Computed values

optB88-vdW gives Fe2Cr3Se8 (R3m) a magnetic moment of 0.54 μB/atom.